Computed values

[r2SCAN+rVV10//rev-vdW-DF2] *HCOOH → *COOH + *H over Ru(10-15) (remark: the same calculation in rev-vdW-DF2 missed its lab check; the saddle is mainly another motion than the bond's breaking): E_a from the adsorbed reactant = 0.24 eV, apparent activation barrier, referenced to the gas-phase reactant = -1.36 eV
[optB88-vdW//rev-vdW-DF2] 1,3-CHD* → cyclo[CH2CHCHCHCHCH]* + H* on the Mo(110) surface, chd: 1,3-cyclohexadiene (remark: the same calculation in rev-vdW-DF2 missed its lab check): E_a from the adsorbed reactant = 0.27 eV, apparent activation barrier, referenced to the gas-phase reactant = -2.18 eV